Calculated properties

compound & symmetry & theory & volume [Å³ per atom] \\
\hline
Ca$_{2}$PtAu & P2$_{1}$/m, #11 & PBEsol & 23 \\
Sc$_{2}$Te & C2/m, #12 & PBEsol & 25 \\